Q: What does HSE06 give for a thin film exposing the (001) face of Cr2S4Zr (~11 Å thick, indexed on the ordered crystal's axes, outermost S replaced by O)?
A: The DOS within ~0.2 eV of EF is 0.156 states/eV per atom, the spin polarization ratio near the Fermi energy is -41.54 % and the largest local magnetic moment (spin contribution) is 3.242 μ_B.

Task: estimate the BLYP result for the (100) surface of Y2RhSi2 in P4/mbm (13.0 Å film).
Answer: DOS within ~0.2 eV of EF 0.704 states/eV per atom